Formula & Space group & System & measured & Method & Result \\
\hline
BeSb$_{2}$Si$_{2}$ & P1 & - & - & r2SCAN+rVV10 & density 4.38 g/cm³; energy above competing phases 70 meV/atom; cohesive energy 3.75 eV/atom \\
Pb11Mg18O40 & C2/m & - & - & DFT (r2SCAN) & density 6.59 g/cm³; energy above competing phases 29 meV/atom; cohesive energy 4.55 eV/atom \\
CNb$_{3}$Ti$_{2}$ & C2/m & - & - & DFT (r2SCAN) & density 6.88 g/cm³; energy above competing phases 64 meV/atom; cohesive energy 6.36 eV/atom; states at Fermi level 0.97 per eV per atom \\
Hf$_{2}$IrMn & Fm-3m & - & - & DFT (r2SCAN) & density 15.22 g/cm³; cohesive energy 6.38 eV/atom; states at Fermi level 0.14 per eV per atom \\
FMg$_{2}$Se$_{4}$V & C2/m & - & - & r2SCAN+rVV10 & density 4.80 g/cm³; energy above competing phases 120 meV/atom; cohesive energy 4.02 eV/atom; states at Fermi level 0.21 per eV per atom \\
AgCMo$_{6}$ & I4mm & - & - & DFT (r2SCAN) & density 9.71 g/cm³; energy above competing phases 338 meV/atom; cohesive energy 5.25 eV/atom; states at Fermi level 0.72 per eV per atom \\
Ge$_{2}$KTe$_{3}$Tl & P2$_{1}$3 & - & - & r2SCAN+rVV10 & density 5.60 g/cm³; cohesive energy 3.02 eV/atom \\
AlBCoCrSe$_{6}$ & P-1 & - & - & r2SCAN+rVV10 & density 5.17 g/cm³; energy above competing phases 68 meV/atom; cohesive energy 4.06 eV/atom; states at Fermi level 0.19 per eV per atom \\
HfNZn & P1 & - & - & DFT (r2SCAN) & density 10.97 g/cm³; energy above competing phases 51 meV/atom; cohesive energy 5.44 eV/atom; states at Fermi level 0.15 per eV per atom \\
C$_{3}$Ca$_{3}$Se & P-6m2 & - & - & DFT (r2SCAN) & density 2.94 g/cm³; energy above competing phases 95 meV/atom; cohesive energy 5.29 eV/atom \\
Bi$_{6}$Po$_{2}$Se$_{3}$Te$_{4}$ & C2/m & - & - & rev-vdW-DF2 & density 8.04 g/cm³; energy above competing phases -3 meV/atom; states at Fermi level 0.00 per eV per atom \\
GePt$_{4}$ & P4/mmm & - & - & DFT (r2SCAN) & density 17.92 g/cm³; energy above competing phases 71 meV/atom; cohesive energy 5.51 eV/atom; states at Fermi level 0.73 per eV per atom \\
CrHo$_{2}$O$_{2}$S$_{4}$ & P-3m1 & - & - & r2SCAN+rVV10 & density 5.42 g/cm³; energy above competing phases 67 meV/atom \\
BiIrO$_{5}$Y & P-4m2 & - & - & r2SCAN+rVV10 & density 9.03 g/cm³; energy above competing phases 69 meV/atom; cohesive energy 5.56 eV/atom; states at Fermi level 0.11 per eV per atom \\
AuPdV & Imm2 & - & - & DFT (r2SCAN) & density 12.67 g/cm³; energy above competing phases -22 meV/atom; cohesive energy 4.33 eV/atom; states at Fermi level 0.32 per eV per atom \\
YAl3N4 & Cm & - & - & DFT (r2SCAN) & density 3.84 g/cm³; energy above competing phases 276 meV/atom; cohesive energy 5.69 eV/atom \\
S$_{8}$VW & P1 & - & - & r2SCAN+D4 & density 3.53 g/cm³; energy above competing phases 55 meV/atom \\
Y3O4 & C2/m & - & - & DFT (r2SCAN) & density 5.24 g/cm³; energy above competing phases 57 meV/atom; cohesive energy 7.02 eV/atom \\
CMg$_{2}$N$_{4}$Ti & Pm & - & - & r2SCAN+rVV10 & density 3.37 g/cm³; energy above competing phases 70 meV/atom; cohesive energy 5.57 eV/atom \\
Mn5PtAs2 & Amm2 & - & - & r2SCAN+rVV10 & density 8.25 g/cm³; energy above competing phases 40 meV/atom; cohesive energy 4.13 eV/atom; states at Fermi level 0.37 per eV per atom \\
La4Fe3ZnSi4 & P-42m & - & - & DFT (r2SCAN) & density 5.95 g/cm³; cohesive energy 4.65 eV/atom; states at Fermi level 0.68 per eV per atom \\
Ga$_{2}$Ge$_{3}$In & Imm2 & - & - & DFT (r2SCAN) & density 5.65 g/cm³; energy above competing phases 104 meV/atom; cohesive energy 3.18 eV/atom; states at Fermi level 0.22 per eV per atom \\
Al2HfTe5 & P21/m & - & - & r2SCAN+rVV10 & density 5.46 g/cm³; cohesive energy 4.01 eV/atom; states at Fermi level 0.111 per eV per atom \\
AlHf3N5 & P63/mmc & - & - & DFT (r2SCAN) & density 10.02 g/cm³; energy above competing phases 225 meV/atom; cohesive energy 6.78 eV/atom; states at Fermi level 0.03 per eV per atom \\
BeN$_{2}$Sn$_{2}$ & P2$_{1}$ & - & - & r2SCAN+rVV10 & density 6.10 g/cm³; cohesive energy 4.36 eV/atom \\
P$_{4}$Sr$_{5}$Zn & Pmmn & without spin polarization & - & DFT (r2SCAN) & density 3.72 g/cm³; cohesive energy 3.54 eV/atom \\
SiO(SO3) & P3m1 & - & - & r2SCAN+rVV10 & density 2.50 g/cm³; energy above competing phases 321 meV/atom; cohesive energy 4.96 eV/atom \\
GaSi$_{2}$Zr & P-1 & - & - & DFT (r2SCAN) & density 5.23 g/cm³; energy above competing phases 48 meV/atom; cohesive energy 4.92 eV/atom; states at Fermi level 0.25 per eV per atom \\
BeCN2 & Pca21 & - & - & DFT (r2SCAN) & density 2.65 g/cm³; energy above competing phases 38 meV/atom; cohesive energy 5.81 eV/atom \\
Mo$_{2}$N (dimolybdenum nitride) & P6$_{3}$/mmc & without spin polarization & Mo2N (phase not stated): density = 9.46 g/cm³ & DFT (r2SCAN) & density 9.48 g/cm³; cohesive energy 5.69 eV/atom; states at Fermi level 0.804 per eV per atom \\
CoRu & Pmma & - & - & DFT (r2SCAN) & density 10.95 g/cm³; energy above competing phases 183 meV/atom; cohesive energy 5.33 eV/atom; states at Fermi level 0.98 per eV per atom \\
Al$_{3}$C$_{2}$ & P-3m1 & without spin polarization & - & DFT (r2SCAN) & density 2.91 g/cm³; cohesive energy 5.38 eV/atom; states at Fermi level 0.024 per eV per atom \\